Formula; Symmetry; System; Functional; Remark; Result
tetragonal Mg₂MnAu₉; No. 123; -; DFT-PBEsol; -; "spin polarisation in the vicinity of the Fermi level -20.94 %; max. atomic spin moment m_s 4.179 Bohr magnetons"
Rh2NiGe; Fm-3m; (110) surface, 4.2 Å film; DFT-PBEsol; doubtful; spin polarisation in the vicinity of the Fermi level -50.14 %
(110)-oriented tetragonal Co₃CuAl₂ surface; No. 99; 3.9 Å film; hybrid DFT (HSE06); doubtful; spin polarisation in the vicinity of the Fermi level 46.16 %
(110)-oriented tetragonal Ru₄FeGa₅ surface; No. 123; 4.2 Å film; HSEsol; doubtful; spin polarisation in the vicinity of the Fermi level -21.08 %
monoclinic MnAlTe₄; No. 10; 2D sheet, 2 layers; rev-vdW-DF2; -; "spin polarisation in the vicinity of the Fermi level 4.07 %; max. atomic spin moment m_s 2.914 Bohr magnetons"
tetragonal KPrTe₄; No. 125; -; DFT-PBEsol; doubtful: differences from other cells or methods may come from unequal k-meshes, smearings or other settings; spin polarisation in the vicinity of the Fermi level 90.86 %
trigonal NbSnS₂Se₂; No. 164; Fe_Sn center, 1 in 4; r2SCAN+rVV10; doubtful; spin polarisation in the vicinity of the Fermi level -14.60 %
tetragonal CePt₂RhB; No. 123; -; v2-sregTM; -; "spin polarisation in the vicinity of the Fermi level 53.18 %; max. atomic spin moment m_s 0.761 Bohr magnetons"
tetragonal Co₂AlGe; No. 123; In_Ge center, 1 in 8; DFT (r2SCAN); -; "spin polarisation in the vicinity of the Fermi level 32.62 %; total spin magnetic moment of the cell 10.24 Bohr magnetons; max. atomic spin moment m_s 0.800 Bohr magnetons"
(110)-oriented tetragonal CoAgCu₄ surface; No. 99; 7.3 Å film; DFT (r2SCAN); doubtful; spin polarisation in the vicinity of the Fermi level -17.24 %
hexagonal Hf₅Si₃; No. 193; Fe_Si center, 1 in 12; DFT (r2SCAN); -; spin polarisation in the vicinity of the Fermi level -0.99 %
(101)-oriented tetragonal SrCoZnP surface; No. 129; 3.5 Å film; hybrid DFT (HSE06); -; "spin polarisation in the vicinity of the Fermi level 14.64 %; max. atomic spin moment m_s 1.306 Bohr magnetons"
L12 TiPd3; Pm-3m; V substituting for Ti, 1 in 8; DFT (r2SCAN); -; "spin polarisation in the vicinity of the Fermi level 21.75 %; max. atomic spin moment m_s 2.025 Bohr magnetons"
(110)-oriented tetragonal CoPt₂Ni surface; No. 123; 3.8 Å film; DFT (r2SCAN); -; "spin polarisation in the vicinity of the Fermi level -63.52 %; max. atomic spin moment m_s 2.272 Bohr magnetons"
(110)-oriented orthorhombic FePd₃Cu surface; No. 63; 7.6 Å film; DFT-PBEsol; doubtful; spin polarisation in the vicinity of the Fermi level -50.89 %
tetragonal Pd₉NiIn₂; No. 123; Cu_Pd center (site 3 of 4), 1 in 18; TM; doubtful; "spin polarisation in the vicinity of the Fermi level -22.54 %; total spin magnetic moment of the cell 2.881 Bohr magnetons; max. atomic spin moment m_s 0.732 Bohr magnetons"
tetragonal Ti₅Mn₄Co; No. 123; Vac_Co⁰ center, 40-atom cell; DFT-PBEsol; -; spin polarisation in the vicinity of the Fermi level -24.96 %
tetragonal TiZnIn₂; No. 123; Mn_Ti center, 12.5% Mn; HSE12s; -; "spin polarisation in the vicinity of the Fermi level 1.61 %; max. atomic spin moment m_s 4.432 Bohr magnetons"
orthorhombic SnZnCrSe₄; No. 74; -; hybrid DFT (HSE06); doubtful: the cells may be in different spin or electronic states, so their differences needn't come from the stated change; "spin polarisation in the vicinity of the Fermi level 21.11 %; max. atomic spin moment m_s 3.422 Bohr magnetons"
tetragonal CoPtO₄; No. 109; Al_Co center, 1 in 4; DFT (r2SCAN); doubtful; "spin polarisation in the vicinity of the Fermi level -44.83 %; total spin magnetic moment of the cell 3.874 Bohr magnetons; max. atomic spin moment m_s 0.386 Bohr magnetons"
L12 MnPd₃; -; Pd_Mn⁰ center, 32-atom cell; hybrid DFT (HSE06); doubtful; "spin polarisation in the vicinity of the Fermi level -51.37 %; total spin magnetic moment of the cell 37.95 Bohr magnetons"
orthorhombic InMnTiS₃; No. 63; Inᵢ⁰ center, 36-atom cell; BEEF-vdW; "not the ground state; doubtful: the cells may be in different spin or electronic states, so their differences needn't come from the stated change"; "spin polarisation in the vicinity of the Fermi level -22.14 %; total spin magnetic moment of the cell 10.28 Bohr magnetons"
orthorhombic K₂Na₃LiNi₂O₄; No. 21; -; DFT-PBEsol; -; "spin polarisation in the vicinity of the Fermi level -97.21 %; modulus of rigidity (Hill average) 12.28 GPa; VRH Young's modulus 33.76 GPa; Γ-point frequency of the computational cell's topmost phonon branch 686.1 cm^-1; max. atomic spin moment m_s 0.728 Bohr magnetons; mixing enthalpy with respect to I4/mmm KNa₂NiO₂ and I4/mmm KLi₂NiO₂ 10.85 meV atom⁻¹"
tetragonal Hf₈Co₄CuRh₃; No. 139; -; DFT-PBEsol; -; "spin polarisation in the vicinity of the Fermi level -2.48 %; max. atomic spin moment m_s 0.498 Bohr magnetons; mixing enthalpy with respect to P4/mmm Hf₂CoRh and P4/mmm Hf₂CoCu 0.746 meV atom⁻¹"